transition-state theory on PBE0-D3(BJ) gives the gas-phase reaction Mg(OtBu)2 + NH3 → Mg(NH2)(OtBu) + tBuOH (remark: not checked against measurements; the saddle lies below the separated products; the reactants first form a complex; the barrier from the reactants' complex may be much higher) a log10(k_obs/s⁻¹) under pseudo-first-order conditions, 100 Pa co-reactant, 200 °C of 3.0, a log10(k_obs/s⁻¹) under pseudo-first-order conditions, 100 Pa co-reactant, 300 °C of 4.1 and a log10(k_obs/s⁻¹) under pseudo-first-order conditions, 100 Pa co-reactant, 400 °C of 5.0.